Formula	Symmetry	Theory	Result
Ti$_{3}$CdC$_{2}$ MAX phase	-	anisotropic Eliashberg theory in r2SCAN	superconducting transition temperature from anisotropic Eliashberg theory in r2SCAN, including any correction for spin-orbit coupling 0.0 K
Y$_{2}$ScN$_{3}$	P-3m1	HSE06	lattice contribution to the a-axis thermal conductivity at 300 K (HSE06 + BTE) 12.77 W/m-K; BTE-calculated LTC along the b axis at 300 K using HSE06 12.77 W/m-K; HSE06 κ$_{ph}$(300 K) along the crystallographic c axis from the Peierls–Boltzmann equation 12.04 W/m-K; Λ$_{50}$ at 300 K (phonon BTE, HSE06) 22.0 nm; directionally averaged lattice thermal conductivity κ$_{L}$ of the isotopically pure crystal at 300 K from the HSE06 phonon BTE 12.53 W/m-K; 4ph share of the total scattering rate of heat-carrying phonons at 300 K (HSE06 phonon BTE) 8.4 %